gaseous SiMe3(OCH2CF3), name: trimethyl(2,2,2-trifluoroethoxy)silane by PBE0-D3(BJ)//ωB97X-D3(BJ) (remark: not checked against measurements) => vertical IE 9.82 eV, first adiabatic ionization energy 9.25 eV
gaseous SiBrI2, name: bromodiiodosilyl radical by ωB97M-V//ωB97X-D3(BJ) (remark: not checked against measurements) => vertical IE 8.17 eV, electron affinity (vertical) 2.36 eV, adiabatic electron affinity 3.31 eV, VDE of the anion 3.79 eV
gaseous PHEt, name: ethylhydridophosphorus by ωB97M-V//ωB97X-D3(BJ) (remark: not checked against measurements) => vertical IE 8.57 eV, adiabatic IP (cation undergoes rearrangement) 7.81 eV, electron affinity (vertical) 0.86 eV, adiabatic electron affinity 0.98 eV, VDE of the anion 0.99 eV
gaseous Ru(allyl)I(CO)2, name: (allyl)dicarbonyliodoruthenium by PBE0-D3(BJ)//ωB97X-D3(BJ) (remark: not checked against measurements) => vertical IE 7.91 eV, first adiabatic ionization energy 7.82 eV, adiabatic electron affinity 2.06 eV
gaseous GeI3, name: triiodogermyl radical by PBE0-D3(BJ)//ωB97X-D3(BJ) (remark: not checked against measurements) => vertical IE 8.23 eV, first adiabatic ionization energy 7.63 eV, adiabatic electron affinity 3.67 eV
gaseous SiH2Cl, name: chlorosilyl radical by PBE0-D3(BJ)//ωB97X-D3(BJ) (remark: not checked against measurements) => vertical IE 8.91 eV, electron affinity (vertical) 1.05 eV, VDE of the anion 2.38 eV
gaseous Ni(EtCp)H, name: (ethylcyclopentadienyl)hydridonickel by ωB97M-V//ωB97X-D3(BJ) (remark: not checked against measurements; spin-contaminated) => vertical IE 8.06 eV
gaseous SnMe2, name: dimethyltin by PBE0-D3(BJ)//ωB97X-D3(BJ) (remark: not checked against measurements) => vertical IE 7.90 eV, first adiabatic ionization energy 7.57 eV, electron affinity (vertical) 0.69 eV, adiabatic electron affinity 0.78 eV, VDE of the anion 0.79 eV
gaseous SnF3(NH2), name: amidotrifluorotin by r²SCAN-D4//ωB97X-D3(BJ) (remark: not checked against measurements) => vertical IE 11.25 eV, first adiabatic ionization energy 10.28 eV, electron affinity (vertical) 0.74 eV, adiabatic electron affinity 1.86 eV, VDE of the anion 3.19 eV
gaseous NbO(OMe)2, name: dimethoxooxoniobium by CCSD(T)//ωB97X-D3(BJ) (remark: not checked against measurements) => vertical IE 7.38 eV, first adiabatic ionization energy 7.09 eV, electron affinity (vertical) 0.77 eV, adiabatic electron affinity 0.94 eV, VDE of the anion 0.98 eV
gaseous Hf(OMe)4(OH2), name: aquatetramethoxohafnium by B2GP-PLYP-D3(BJ)//ωB97X-D3(BJ) (remark: not checked against measurements) => vertical IE 9.31 eV, first adiabatic ionization energy 8.45 eV
gaseous SiMe(OMe)3, name: trimethoxy(methyl)silane by PBE0-D3(BJ)//ωB97X-D3(BJ) (remark: not checked against measurements) => vertical IE 9.81 eV, first adiabatic ionization energy 9.19 eV